formula & symmetry & case & theory & remark & result \\
\hline
B2PAs & I-42d & (110) surface, 9.8 Å film & HSE06 & - & mean nearest-neighbour distance 1.955 angstrom; distance between the top and bottom atomic planes of the slab 8.635 angstrom; minimum atomic pair distance r_min 1.899 angstrom \\
ZrScSi & P4/nmm, No. 129 & - & MACE-MPA-0 (machine-learned potential) & - & bulk modulus K 92 GPa \\
Co2La & P6/mmm, No. 191 & (11-20)-oriented surface, 3.9 Å thin film & PBEsol & - & mean nearest-neighbour distance 2.382 angstrom; distance between the top and bottom atomic planes of the slab 1.772 angstrom; minimum atomic pair distance r_min 2.104 angstrom \\
Ag3Au2 & - & (0001) slab, approximately 12 Å thick, {111} in cubic notation, with lithium replacing the outermost silver & r2SCAN & - & DOS near EF (about ±0.2 eV) 0.350 states/eV per atom \\
Hf2GeSiO8 & Cmm2 & Nb substituting for Hf (site 1 of 2), 1 in 8 & PBEsol & - & unit-cell parameter a 6.411 angstrom; b 6.460 angstrom; cell parameter along the c axis 6.059 angstrom; average of the 6 shortest interatomic distances from the doping site 2.026 angstrom; volumetric strain based on volume per atom -0.335 % \\
Ca2Au6Sb & P-3m1 & (10-10) surface, 11.0 Å film & r2SCAN+rVV10 & - & work function Φ 3.89 eV \\
c-Zr3N4 & I-43d & Y substituting for Zr, 1 in 12 & r2SCAN+SOC & - & substitutional energy 1.52 eV \\
AlCoMn2 & F-43m, No. 216 & W_Mn defect (next to 4 Co and 4 Mn), site fraction 1/16 & PBEsol+DMFT & - & largest paramagnetic-state d-shell local moment at long times 3.241 μ_B; instantaneous d-shell moment (maximum over sites) 3.479 μ_B \\
NiCo3Ti2 & R-3m, No. 166 & Mo_Ti defect, site fraction 1/8 & r2SCAN & - & unit-cell parameter a 4.660 angstrom; cell parameter along the c axis 11.91 angstrom; average of the 16 shortest interatomic distances from the doping site 2.795 angstrom; volumetric strain based on volume per atom 4.112 % \\
Ga2ZnZr & P4/mmm, No. 123 & V_Zr⁰ defect, calculated in a cell of 32 atoms & vdW-DF2 & - & DOS near EF (about ±0.4 eV) 0.327 states/eV per atom \\
MoVNbSi2 & Cmmm, No. 65 & - & LAK & - & DOS near EF (about ±0.4 eV) 0.623 states/eV per atom \\
Ag3As2O8 & P-1, No. 2 & V_Ag⁰ defect (5-fold site), 26-atom cell, chemical potentials of the pure elements & LDA & doubtful: it includes the strain energy of another functional's geometry & formation enthalpy 1.89 eV \\
Cu3Ag & C2/m, No. 12 & Pd_Cu defect (next to 4 Ag and 8 Cu), 3.7% Pd doping & r2SCAN & - & DOS near EF (about ±0.4 eV) 0.288 states/eV per atom \\
NiBi2 & Pa-3 & (110) surface, 6.9 Å film & r2SCAN & - & work function Φ 4.10 eV \\
Ta2Co3Sn & - & (10-10) film, about 13 Å thick (on the ordered crystal's own axes) & r2SCAN & - & computed electronic band gap 0.00 eV \\
Sn3Ge8Si & Cm & neutral Ge vacancy (site 8 of 8), 36-atom cell & r2SCAN & - & mean radial displacement of the defect's first coordination shell (positive outward) -0.502 angstrom; max. displacement of host atoms 2.103 angstrom \\
RhCo5Ni2 & Pmmn & neutral Ni vacancy, 32-atom cell, from the pure elements & PET-OMat-S (machine-learned potential) & - & formation enthalpy 1.70 eV \\
CuAuSeS3 & P2_1/m, No. 11 & (001)-oriented surface, 7.6 Å thin film & HSE03+SOC & doubtful: it includes the strain energy of another functional's geometry & surface energy σ 0.14 J/m2 \\
Ba6Pt2PdAu & R3 & Ni substituting for Pt (site 1 of 2), 1 in 6 & WC & doubtful: it includes the strain energy of another functional's geometry & substitutional energy 2.63 eV \\
Bi3La & I4/mmm, No. 139 & (100)-oriented surface, 11.8 Å thin film & LDA & doubtful: it includes the strain energy of another functional's geometry & surface energy σ 0.75 J/m2 \\
Ga3Re & P4_2/mnm, No. 136 & (100)-oriented surface, 6.5 Å thin film & r2SCAN & - & DOS near EF (about ±0.2 eV) 0.437 states/eV per atom \\
Zr6PS9Te2 & - & 2D slab, well-separated dopants & HSE06 & - & computed maximum gap around the Fermi energy 1.415 eV; computed E_LUMO − E_HOMO 1.415 eV \\
GaAuCa & C2/m, No. 12 & - & SCAN+rVV10 & - & DOS near EF (about ±0.2 eV) 0.440 states/eV per atom \\
SnIn2AgSr & I4mm, No. 107 & (100)-oriented surface, 4.6 Å thin film & HSE06 & doubtful: it includes the strain energy of another functional's geometry & surface energy σ 0.65 J/m2 \\
Ti3Te & Pm-3n, No. 223 & - & SG4 & - & cell volume per atom 16.9 Å^3/atom \\
Zn2SnCdTe4 & I-4, No. 82 & - & HISS+SOC & - & computed electronic band gap 1.05 eV \\
Ga3Ni2RhZr3 & P-62m, No. 189 & (10-10)-oriented surface, 17.9 Å thin film & r2SCAN & - & computed electronic band gap 0.00 eV \\
dihafnium nitride & P-3m1, No. 164 & (10-10)-oriented surface, 16.7 Å thin film & PBEsol & - & surface energy σ 2.76 J/m2 \\
hexagonal perovskite Nb4Ba5O15 & - & - & HSE06 & doubtful: it includes the strain energy of another functional's geometry & formation energy from the elements -3.09 eV/atom \\
CoNi2W & Ama2, No. 40 & - & PBEsol & - & DOS near EF (about ±0.4 eV) 0.806 states/eV per atom \\
AlPt4Sc2Si3 & P-4m2, No. 115 & In_Si defect (8-fold site), site fraction 1/12 & r2SCAN & - & unit-cell parameter a 3.943 angstrom; cell parameter along the c axis 10.68 angstrom; average of the 8 shortest interatomic distances from the doping site 2.757 angstrom; volumetric strain based on volume per atom 1.391 % \\
ordered K0.5Na0.5GeAs & - & (11-20) slab, approx. thickness 8 Å, In instead of the outermost Na & HSE06 & - & computed minimum vertical band gap 1.020 eV \\